DFT results

[DFT (LDA)] ZrMoN2 (P4/mmm, tetragonal): density of states within about 0.2 eV of the Fermi level = 0.613 states/eV per atom, mean Fermi velocity = 5.187 10⁵ m/s
[DFT-r2SCAN] In4NPAs2 (P-42m, tetragonal), P = 1 GPa (remark: doubtful): density of states within about 0.2 eV of the Fermi level = 0.036 states/eV per atom
[DFT (LDA)] GeSi3C3Sn (Pm, monoclinic), P = 10 GPa: density of states within about 0.2 eV of the Fermi level = 0.111 states/eV per atom
[DFT-PBEsol] AgSn3 (Pm-3m) (remark: doubtful): density of states within about 0.2 eV of the Fermi level = 0.383 states/eV per atom
[DFT-PBE] Eu3FeO (Pm-3m, cubic) (remark: doubtful): density of states within about 0.2 eV of the Fermi level = 2.763 states/eV per atom, spin polarisation near the Fermi level = 21.87 %
[DFT-r2SCAN] CoPt3AgCd3 (P4mm, tetragonal): density of states within about 0.2 eV of the Fermi level = 0.385 states/eV per atom, spin polarisation near the Fermi level = -10.70 %, largest spin moment on one atom = 1.988 μB
[DFT (LDA)] NbWS4 (P-6m2): density of states within about 0.2 eV of the Fermi level = 0.419 states/eV per atom
[rev-vdW-DF2] Ni2SbTe2 (P63/mmc): density of states within about 0.2 eV of the Fermi level = 0.513 states/eV per atom
[DFT-PBEsol] PtCdIn8 (C222), on the lattice of NiCdIn8: density of states within about 0.2 eV of the Fermi level = 0.426 states/eV per atom
[rev-vdW-DF2] TaPd3 (Pm-3m): density of states within about 0.2 eV of the Fermi level = 1.655 states/eV per atom, mean Fermi velocity = 2.050 10⁵ m/s, shear modulus (Hill average) = 56.81 GPa, Young's modulus (Hill average) = 156.9 GPa, elastic constant C11 = 296.7 GPa, elastic constant C12 = 180.0 GPa
[vdW-DF-cx] ReSnTe4 (P3m1): density of states within about 0.2 eV of the Fermi level = 0.867 states/eV per atom
[DFT-PBEsol] η-Fe2C: density of states within about 0.2 eV of the Fermi level = 0.816 states/eV per atom, spin polarisation near the Fermi level = -51.45 %, largest spin moment on one atom = 1.584 μB
[PBE+D3(BJ)] AgInSSe (P3m1, trigonal), at the lattice parameters of AuInSSe (remark: doubtful: the k-mesh, or the interpolation on it, may be too coarse): density of states within about 0.2 eV of the Fermi level = 0.257 states/eV per atom
[PBE+D3(BJ)] VAsBr (P3m1, trigonal), +2% [1-100] uniaxial strain: density of states within about 0.2 eV of the Fermi level = 0.707 states/eV per atom, mean Fermi velocity = 1.898 10⁵ m/s, spin polarisation near the Fermi level = 36.82 %, largest spin moment on one atom = 0.809 μB, energy relative to the unstrained cell = 1.476 meV/atom, uniaxial stress, positive in tension = 1.126 GPa
[DFT-PBEsol] MnAl (Pm-3m, cubic), at the lattice parameters of MnFe: density of states within about 0.2 eV of the Fermi level = 0.997 states/eV per atom, mean Fermi velocity = 3.148 10⁵ m/s, spin polarisation near the Fermi level = -79.60 %, largest spin moment on one atom = 1.567 μB [experiment: unstrained MnAl (τ, P4/mmm): ordered moment = 1.94 μB (for Mn)]
[DFT-PBEsol] TaNb3As2P2 (Cm): density of states within about 0.2 eV of the Fermi level = 0.168 states/eV per atom
[DFT-PBEsol] Cd2SeTe (R-3m), +3% shear strain between [1-100] and [0001]: density of states within about 0.2 eV of the Fermi level = 0.324 states/eV per atom, mean Fermi velocity = 4.670 10⁵ m/s, energy relative to the unstrained cell = 2.359 meV/atom, shear stress = 1.011 GPa
[LDA (VWN)] PdBr2 (R-3m, rhombohedral): density of states within about 0.2 eV of the Fermi level = 1.602 states/eV per atom, mean Fermi velocity = 2.381 10⁵ m/s
[DFT-PBEsol] TaMnGe4 (C2/m, monoclinic), -1.2% [010] uniaxial strain: density of states within about 0.2 eV of the Fermi level = 0.407 states/eV per atom, spin polarisation near the Fermi level = 9.83 %, largest spin moment on one atom = 1.286 μB, energy relative to the unstrained cell = 1.166 meV/atom, uniaxial stress, positive in tension = -1.911 GPa
[DFT-PBE] SiSn (Pm) (remark: doubtful): density of states within about 0.2 eV of the Fermi level = 0.072 states/eV per atom
[WC] Ni6CdAlC2 (P4/mmm): density of states within about 0.2 eV of the Fermi level = 0.551 states/eV per atom
[DFT-PBE] HfVO4 (Cmmm, orthorhombic): density of states within about 0.2 eV of the Fermi level = 0.499 states/eV per atom, spin polarisation near the Fermi level = 100 %, largest spin moment on one atom = 1.028 μB
[DFT (LDA)] PbSiGe2 (P-4m2, tetragonal), +1% (001) biaxial strain, out-of-plane dimension fixed: density of states within about 0.2 eV of the Fermi level = 0.047 states/eV per atom, energy relative to the unstrained cell = 2.200 meV/atom, mean in-plane stress, positive in tension = 1.388 GPa
[DFT-PBEsol] NiAgSn2Al2 (P-6m2): density of states within about 0.2 eV of the Fermi level = 0.371 states/eV per atom
[DFT-PBEsol] Co7Ni (Pmm2, orthorhombic), under biaxial strain of +1.5% in the (001) plane: density of states within about 0.2 eV of the Fermi level = 0.859 states/eV per atom, spin polarisation near the Fermi level = -62.42 %, largest spin moment on one atom = 1.614 μB, energy relative to the unstrained cell = 6.018 meV/atom, mean in-plane stress, positive in tension = 5.999 GPa
[DFT-PBE] CrNiAs (P-62m), -1.2% biaxial strain in the (0001) plane (remark: doubtful): density of states within about 0.2 eV of the Fermi level = 0.487 states/eV per atom, energy relative to the unstrained cell = 2.550 meV/atom
[DFT-PBEsol] Nb3V2N5 (I4/mmm), -1.5% biaxial strain in the (001) plane, other dimensions held: density of states within about 0.2 eV of the Fermi level = 0.662 states/eV per atom, spin polarisation near the Fermi level = 16.24 %, largest spin moment on one atom = 0.651 μB, energy relative to the unstrained cell = 11.85 meV/atom, mean in-plane stress, positive in tension = -13.09 GPa
[DFT-PBEsol] Hf2Nb2VC5 (R3m, rhombohedral), P = 3 GPa: density of states within about 0.2 eV of the Fermi level = 0.340 states/eV per atom
[DFT-PBEsol] CuTiN2 (P6_3/mmc, hexagonal) (remark: doubtful): density of states within about 0.2 eV of the Fermi level = 0.721 states/eV per atom
[WC] HfTaGeO6 (Imm2), at 15 GPa: density of states within about 0.2 eV of the Fermi level = 0.093 states/eV per atom
[DFT-PBE] VOSe (Cmmm, orthorhombic), -3.6% [100] uniaxial strain: density of states within about 0.2 eV of the Fermi level = 0.624 states/eV per atom, spin polarisation near the Fermi level = 74.89 %, largest spin moment on one atom = 1.461 μB
[DFT-PBEsol] Ni2AsBr (P-6m2, hexagonal), at the lattice parameters of Ni2PBr: density of states within about 0.2 eV of the Fermi level = 0.762 states/eV per atom, mean Fermi velocity = 2.955 10⁵ m/s